Calculations on Mg3ZnO4 [P4/mmm] (-4.5% uniaxial strain along [100], other dimensions held) with B1WC yield a calculated smallest direct gap of 5.289 eV.
Calculations on In$_3$P$_2$Sb [I$\bar{4}$m2, #119] (3 GPa) with B3LYP yield a calculated smallest direct gap of 1.094 eV.